{"compound": "orthorhombic B4P3Sb", "space_group": "Amm2, No. 38", "method": "PET-MAD-S 1.6+D3(BJ) (machine-learned potential)", "formation energy from the elements [eV atom⁻¹]": -0.19}
{"compound": "tetragonal Ru4Ti", "space_group": "I4/m, No. 87", "method": "r2SCAN meta-GGA", "ρ(300 K) [μΩ-cm]": 42.4}